DFT results

| Compound | Case | Theory | Remark | Stable charge state across the Si0.75Ge0.25 band gap [e] |
|---|---|---|---|---|
| Si dangling bond (backed by three O) with added O near the interface of SiO2 on Si0.75Ge0.25(001) strained to Si | 3.6 Å into the a-SiO2 from interface 2 | HSE06 | one site in one model; shallow levels aren't counted; a lower structure may be missing; the passivant also bonds to other atoms | -1 |